r2SCAN gives Ti6FeRu5 (Immm) an interband imaginary permittivity ε″ at 0.5 eV of 16, an interband imaginary permittivity ε″ at 0.75 eV of 16, an interband imaginary permittivity ε″ at 1 eV of 15, an interband imaginary permittivity ε″ at 1.25 eV of 16, an interband imaginary permittivity ε″ at 1.5 eV of 21 and an interband imaginary permittivity ε″ at 2 eV of 35.
r2SCAN gives LiMoFeAl (F-43m, no. 216) an interband imaginary permittivity ε″ at 0.5 eV of 0.22, an interband imaginary permittivity ε″ at 0.75 eV of 10, an interband imaginary permittivity ε″ at 1 eV of 33, an interband imaginary permittivity ε″ at 1.25 eV of 72, an interband imaginary permittivity ε″ at 1.5 eV of 71 and an interband imaginary permittivity ε″ at 2 eV of 35.
r2SCAN predicts that Sr12Ag6Al (Im-3) has an interband imaginary permittivity ε″ at 0.5 eV of 82, an interband imaginary permittivity ε″ at 0.75 eV of 53, an interband imaginary permittivity ε″ at 1 eV of 27, an interband imaginary permittivity ε″ at 1.25 eV of 16, an interband imaginary permittivity ε″ at 1.5 eV of 15 and an interband imaginary permittivity ε″ at 2 eV of 11.
r2SCAN gives CaPtAgAl<sub>5</sub> (Imm2, no. 44) an interband imaginary permittivity ε″ at 3 eV of 16 and an interband imaginary permittivity ε″ at 5 eV of 4.7.
r2SCAN predicts that Sr<sub>3</sub>Ag<sub>2</sub>Sn<sub>4</sub> (C2/m, no. 12) has an interband imaginary permittivity ε″ at 0.5 eV of 23, an interband imaginary permittivity ε″ at 0.75 eV of 23, an interband imaginary permittivity ε″ at 1 eV of 14, an interband imaginary permittivity ε″ at 1.25 eV of 16, an interband imaginary permittivity ε″ at 1.5 eV of 14 and an interband imaginary permittivity ε″ at 2 eV of 12.
r2SCAN gives Sr<sub>3</sub>Pt<sub>7</sub>Zn<sub>2</sub> (R-3m, no. 166) an interband imaginary permittivity ε″ at 3 eV of 11 and an interband imaginary permittivity ε″ at 5 eV of 5.2.
r2SCAN+rVV10 predicts that RhSbTe<sub>4</sub> (P2/m, no. 10) has an interband imaginary permittivity ε″ at 3 eV of 12 and an interband imaginary permittivity ε″ at 5 eV of 4.9.
r2SCAN gives Ca<sub>3</sub>Au<sub>8</sub>Al<sub>3</sub> (C2/m, no. 12) an interband imaginary permittivity ε″ at 0.5 eV of 110, an interband imaginary permittivity ε″ at 0.75 eV of 69, an interband imaginary permittivity ε″ at 1 eV of 43, an interband imaginary permittivity ε″ at 1.25 eV of 32, an interband imaginary permittivity ε″ at 1.5 eV of 24 and an interband imaginary permittivity ε″ at 2 eV of 14.
r2SCAN gives TiRhPt<sub>2</sub> (P4/mmm, no. 123) an interband imaginary permittivity ε″ at 3 eV of 28 and an interband imaginary permittivity ε″ at 5 eV of 6.4.
r2SCAN predicts that YbB<sub>2</sub>O<sub>4</sub> (Pbcn, no. 60) has an interband imaginary permittivity ε″ at 0.5 eV of 0.42, an interband imaginary permittivity ε″ at 0.75 eV of 0.22, an interband imaginary permittivity ε″ at 1 eV of 0.20, an interband imaginary permittivity ε″ at 1.25 eV of 1.7, an interband imaginary permittivity ε″ at 1.5 eV of 2.4 and an interband imaginary permittivity ε″ at 2 eV of 1.5.
r2SCAN predicts that Sc<sub>3</sub>Pd<sub>2</sub>Ag<sub>3</sub> (P-62m, no. 189) has an interband imaginary permittivity ε″ at 0.5 eV of 87, an interband imaginary permittivity ε″ at 0.75 eV of 42, an interband imaginary permittivity ε″ at 1 eV of 30, an interband imaginary permittivity ε″ at 1.25 eV of 20, an interband imaginary permittivity ε″ at 1.5 eV of 23 and an interband imaginary permittivity ε″ at 2 eV of 14.
r2SCAN gives hexagonal Pd<sub>2</sub>Ge an interband imaginary permittivity ε″ at 3 eV of 12 and an interband imaginary permittivity ε″ at 5 eV of 7.7.
r2SCAN gives Ca<sub>3</sub>Hf<sub>2</sub>NbN<sub>6</sub> (C2/m, no. 12) an interband imaginary permittivity ε″ at 0.5 eV of 3.2, an interband imaginary permittivity ε″ at 0.75 eV of 1.2, an interband imaginary permittivity ε″ at 1 eV of 0.66, an interband imaginary permittivity ε″ at 1.25 eV of 0.19, an interband imaginary permittivity ε″ at 1.5 eV of 0.06 and an interband imaginary permittivity ε″ at 2 eV of 0.20.
r2SCAN predicts that NbV<sub>2</sub>Ga (P4/mmm, no. 123) has an interband imaginary permittivity ε″ at 0.5 eV of 32, an interband imaginary permittivity ε″ at 0.75 eV of 27, an interband imaginary permittivity ε″ at 1 eV of 37, an interband imaginary permittivity ε″ at 1.25 eV of 37, an interband imaginary permittivity ε″ at 1.5 eV of 40 and an interband imaginary permittivity ε″ at 2 eV of 29.
r2SCAN gives Sr2Pd4Ga3Ge (P-4m2) an interband imaginary permittivity ε″ at 3 eV of 5.1 and an interband imaginary permittivity ε″ at 5 eV of 5.2.
r2SCAN predicts that TaRh<sub>3</sub>Zn<sub>2</sub> (P4/mmm, no. 123) has an interband imaginary permittivity ε″ at 0.5 eV of 49, an interband imaginary permittivity ε″ at 0.75 eV of 50, an interband imaginary permittivity ε″ at 1 eV of 37, an interband imaginary permittivity ε″ at 1.25 eV of 34, an interband imaginary permittivity ε″ at 1.5 eV of 26 and an interband imaginary permittivity ε″ at 2 eV of 17.
r2SCAN gives ZrNi<sub>4</sub>Zn (F-43m, no. 216) an interband imaginary permittivity ε″ at 0.5 eV of 124, an interband imaginary permittivity ε″ at 0.75 eV of 72, an interband imaginary permittivity ε″ at 1 eV of 42, an interband imaginary permittivity ε″ at 1.25 eV of 44, an interband imaginary permittivity ε″ at 1.5 eV of 38 and an interband imaginary permittivity ε″ at 2 eV of 18.
r2SCAN predicts that VRh<sub>6</sub>Pd (P4/mmm, no. 123) has an interband imaginary permittivity ε″ at 0.5 eV of 197, an interband imaginary permittivity ε″ at 0.75 eV of 113, an interband imaginary permittivity ε″ at 1 eV of 74, an interband imaginary permittivity ε″ at 1.25 eV of 65, an interband imaginary permittivity ε″ at 1.5 eV of 59 and an interband imaginary permittivity ε″ at 2 eV of 38.
r2SCAN gives Ti2CSb (R-3m) an interband imaginary permittivity ε″ at 3 eV of 14 and an interband imaginary permittivity ε″ at 5 eV of 13.
r2SCAN gives ScMn<sub>2</sub>Ni<sub>9</sub> (P4/mmm, no. 123) an interband imaginary permittivity ε″ at 3 eV of 20 and an interband imaginary permittivity ε″ at 5 eV of 8.3.
r2SCAN gives Ca<sub>3</sub>Ag<sub>7</sub>Al<sub>2</sub> (R-3m, no. 166) an interband imaginary permittivity ε″ at 0.5 eV of 149, an interband imaginary permittivity ε″ at 0.75 eV of 58, an interband imaginary permittivity ε″ at 1 eV of 33, an interband imaginary permittivity ε″ at 1.25 eV of 21, an interband imaginary permittivity ε″ at 1.5 eV of 15 and an interband imaginary permittivity ε″ at 2 eV of 9.3.
r2SCAN predicts that Cu<sub>4</sub>Au<sub>3</sub>Al<sub>4</sub> (I4/mmm, no. 139) has an interband imaginary permittivity ε″ at 0.5 eV of 42, an interband imaginary permittivity ε″ at 0.75 eV of 35, an interband imaginary permittivity ε″ at 1 eV of 38, an interband imaginary permittivity ε″ at 1.25 eV of 30, an interband imaginary permittivity ε″ at 1.5 eV of 28 and an interband imaginary permittivity ε″ at 2 eV of 16.
r2SCAN gives Cu<sub>2</sub>Au<sub>2</sub>In (C2/m, no. 12) an interband imaginary permittivity ε″ at 3 eV of 8.4 and an interband imaginary permittivity ε″ at 5 eV of 5.3.
r2SCAN predicts that Sc8CO3N4 (R-3m) has an interband imaginary permittivity ε″ at 0.5 eV of 11, an interband imaginary permittivity ε″ at 0.75 eV of 2.8, an interband imaginary permittivity ε″ at 1 eV of 1.0, an interband imaginary permittivity ε″ at 1.25 eV of 0.68, an interband imaginary permittivity ε″ at 1.5 eV of 0.63 and an interband imaginary permittivity ε″ at 2 eV of 1.6.